| crystal | symmetry | case | functional | remark | average outward movement of the atoms coordinating the defect site [Å] | maximum change in position of a host atom [Å] |
|---|---|---|---|---|---|---|
| NaLiO | P63/mmc | neutral Na vacancy, 24-atom cell | DFT (PBE) | - | -0.088 | 0.258 |
| SnSi5 | Fmm2, orthorhombic | point defect Si_Sn^{×} (site 2 of 2), periodic cell with 36 atoms | DFT (PBEsol) | - | -0.180 | 0.199 |
| ordered Cd0.5Zn0.5S | R3m, rhombohedral | point defect Zn_S^{×} (next to 3 Cd and 1 Zn), periodic cell with 28 atoms | DFT (PBEsol) | - | -0.051 | 0.545 |
| CoNiSi4 | P4/mmm, tetragonal | point defect Vac_Co^{×}, periodic cell with 24 atoms | DFT (PBE) | - | -0.015 | 0.260 |
| Cd3SSe2 | Cm | neutral Cd vacancy (site 4 of 6), 36-atom cell | r2SCAN meta-GGA | - | -0.142 | 0.228 |
| ThCr2Si2-type BaPd2As2 | I4/mmm, tetragonal | point defect Vac_Pd^{×}, periodic cell with 25 atoms | r2SCAN meta-GGA | - | 0.078 | 0.113 |
| Al2PSb | P-4m2 | neutral Al-on-Sb antisite, 32-atom cell | DFT (PBEsol) | - | -0.050 | 0.195 |
| Ge3C | P3m1, trigonal | point defect Vac_Ge^{×} (site 4 of 6), periodic cell with 32 atoms | DFT (PBEsol) | - | -0.492 | 0.557 |
| GeSi2C3 | P3m1, trigonal | point defect Vac_Ge^{×}, periodic cell with 24 atoms | DFT (PBE) | - | 0.167 | 0.182 |
| ordered Ge0.75Si0.25 | R-3m, rhombohedral | point defect Ge_Si^{×}, biaxial ε∥ = +1% in (0001) ({111} in cubic indices), 32 atoms/cell | DFT (PBE) | - | 0.039 | 0.042 |
| PtSSe | P2_1/m, monoclinic | point defect Vac_Se^{×}, periodic cell with 24 atoms | PBE+D3(BJ) | - | -0.025 | 0.057 |
| ordered Ta0.4Nb0.6N | P-6m2, hexagonal | point defect Vac_Nb^{×} (site 2 of 2), periodic cell with 40 atoms | r2SCAN meta-GGA | - | 0.074 | 0.160 |
| InGa3B2P6 | P3m1 | neutral P vacancy (site 1 of 6), 36-atom cell | DFT (PBEsol) | - | 0.415 | 0.665 |
| Ti8Si7Ge | P2/m | neutral Si vacancy (site 2 of 5), 32-atom cell | r2SCAN meta-GGA | - | -0.025 | 0.157 |
| ordered In0.75Al0.25As | R3m, rhombohedral | point defect As_In^{×} (site 3 of 3), periodic cell with 32 atoms | DFT (PBEsol) | - | -0.014 | 0.020 |
| TaWN2 | Imm2, orthorhombic | point defect Vac_W^{×}, periodic cell with 32 atoms | DFT (PBEsol) | - | 0.077 | 0.112 |
| ordered W0.5Mo0.5Al5 | P312, trigonal | point defect Mo_Al^{×} (site 2 of 5), periodic cell with 48 atoms | DFT (PBEsol) | - | 0.001 | 0.030 |
| TlBiSe2 | R-3m | neutral Se vacancy, 28-atom cell | DFT (PBEsol) | - | -0.083 | 0.142 |
| PbFe2ZrO6 | R3, rhombohedral | point defect Pb_Fe^{×} (site 2 of 2), periodic cell with 30 atoms | DFT (PBE) | not the ground state | 0.444 | 0.455 |
| 1T-HfS2 | P-3m1 | neutral Hf vacancy, under -3% of biaxial strain in the (0001) plane, 27-atom cell | PBE+D3(BJ) | doubtful: the cell, or its vacuum, may be too small for this result | 0.074 | 1.051 |
| pyrite-type PtSb2 | Pa-3 | neutral Pt vacancy, 24-atom cell | r2SCAN meta-GGA | - | -0.090 | 0.121 |
| hafnium pentatelluride | Cmcm, orthorhombic | point defect Vac_Hf^{×}, periodic cell with 36 atoms | r2SCAN+D3(BJ) | - | -0.146 | 0.657 |
| full-Heusler LiPd2Ge | - | point defect Vac_Li^{×}, periodic cell with 32 atoms | r2SCAN meta-GGA | - | -0.043 | 0.043 |
| chalcopyrite silver aluminium diselenide | - | point defect Vac_Ag^{×}, periodic cell with 32 atoms | DFT (PBEsol) | - | -0.192 | 0.211 |